Simulation summary

Br₆CaLaNa in P312, trigonal by GGA-PBE -> ΔH_f -2.00 eV atom⁻¹
TlRbH2 in P4/mmm by GGA-PBE -> ΔH_f 0.23 eV atom⁻¹
O₄SnZn₃ in P3m1, trigonal by MACE-MPA-0 (machine-learned potential) -> ΔH_f -1.41 eV atom⁻¹
ScAlBN3 in P3m1 by r²SCAN+rVV10 -> ΔH_f -1.13 eV atom⁻¹
Ga₂SSe in P3̄m1, trigonal by PET-OMAD-S+D3(BJ) (machine-learned potential) -> ΔH_f -0.62 eV atom⁻¹
LaNaO₆Sn₂ in P4/mmm, tetragonal by GGA-PBEsol -> ΔH_f -2.19 eV atom⁻¹
P₂S₆Ti in Fdd2, orthorhombic by r2SCAN meta-GGA (remark: doubtful: it includes the strain energy of another functional's geometry) -> ΔH_f -0.72 eV atom⁻¹
Hf₂NbSc in Pmm2, orthorhombic by optB88-vdW (remark: doubtful: it includes the strain energy of another functional's geometry) -> ΔH_f 0.08 eV atom⁻¹
Au₃In₄Sn in P4mm, tetragonal by PET-OMat-S (machine-learned potential) (remark: doubtful: it includes the strain energy of another functional's geometry) -> ΔH_f -0.09 eV atom⁻¹
BaO₆Ru₂Sn in P4/mmm, tetragonal by SevenNet-l3i5 (machine-learned potential) -> ΔH_f -1.26 eV atom⁻¹
C₆SiSn₃ in R3m, rhombohedral by GGA-PBEsol -> ΔH_f 1.37 eV atom⁻¹
As₂Ga₃Sb in P2/m, monoclinic by r2SCAN meta-GGA -> ΔH_f 0.02 eV atom⁻¹
SnCdSeTe in P4/mmm by GGA-PBE -> ΔH_f -0.33 eV atom⁻¹
KCrSe2 in R3m by PET-OMat-S (machine-learned potential) -> ΔH_f -0.82 eV atom⁻¹
SrFe2OS2 in Pmmn by DFT-LDA (remark: doubtful: it includes the strain energy of another functional's geometry) -> ΔH_f -1.27 eV atom⁻¹
Mo₃NbTaTi in Cmm2, orthorhombic by PET-OMat-S (machine-learned potential) -> ΔH_f -0.07 eV atom⁻¹
SeSn₂Te, freestanding sheet by RPBE -> ΔH_f -0.32 eV atom⁻¹
Mn₃O₉PbSn in Cc, monoclinic by PBE+U -> ΔH_f -1.51 eV atom⁻¹
HfMo₂TaW₂ in Imm2, orthorhombic by GGA-PBEsol -> ΔH_f -0.06 eV atom⁻¹
NbZr3O8 in Pmm2 by GGA-PBEsol (remark: doubtful: it includes the strain energy of another functional's geometry) -> ΔH_f -3.23 eV atom⁻¹
AlIn₅Li₆ in P3m1, trigonal by GGA-PBE -> ΔH_f -0.25 eV atom⁻¹
HfMg₂S₆Zr in R3, rhombohedral by PET-OMat-S (machine-learned potential) -> ΔH_f -1.47 eV atom⁻¹
N₃NbTa₂ in Imm2, orthorhombic, ordered Imm2 structure with 42% unlike-atom pairs by PET-OMAD-S (machine-learned potential) -> ΔH_f -1.36 eV atom⁻¹
O₈ScSi₂Ta in I4̄m2, tetragonal by optB86b-vdW (remark: doubtful: it includes the strain energy of another functional's geometry) -> ΔH_f -3.17 eV atom⁻¹
CdPb₃S₆Sn₂ in Cmmm, orthorhombic by MACE-MPA-0 (machine-learned potential) -> ΔH_f -0.48 eV atom⁻¹
MgSe₆Zn₅ in Pmm2, orthorhombic by GGA-PBEsol -> ΔH_f -0.75 eV atom⁻¹
GeO₈Si₃ in Fmm2, orthorhombic by MACE-MPA-0 (machine-learned potential) -> ΔH_f -2.65 eV atom⁻¹
HfMoN₂ in P6̄, hexagonal by GGA-PBEsol -> ΔH_f -1.31 eV atom⁻¹
MoSe₄Ta in P6̄m2, hexagonal by DFT-LDA (remark: doubtful: it includes the strain energy of another functional's geometry) -> ΔH_f -0.73 eV atom⁻¹
AgCl₂Na in P4/mmm, tetragonal by GGA-PBEsol -> ΔH_f -1.13 eV atom⁻¹
CuMn₆Pt₅ in Pmmm, orthorhombic by PET-OMat-S (machine-learned potential) -> ΔH_f -0.29 eV atom⁻¹
AgGaSeTe in Cc, monoclinic by GGA-PBEsol -> ΔH_f -0.31 eV atom⁻¹